First-principles data

When a Pd dopant on a Ta site in fergusonite yttrium tantalate in C2/c, #15 (1-in-4 replacement) is calculated with vdW-DF-cx (remark: doubtful: it includes the strain energy of another functional's geometry), the substitutional energy is 11.1 eV.

We ran PBEsol on C substituting for S (3-fold site) in chalcostibite CuSbS2 in Pnma (1 in 16) and found that its substitutional energy is 4.2 eV.

We ran LDA on a Li dopant on a Ti site (site 2 of 2) in gamma-trititanium pentoxide (1-in-12 replacement) (remark: doubtful: it includes the strain energy of another functional's geometry) and found that its substitutional energy is 0.4 eV.

When a Ga dopant on a Sn site in a sheet of Sn2HfF8 (1-in-8 replacement) is calculated with PBEsol, the substitutional energy is 1.2 eV.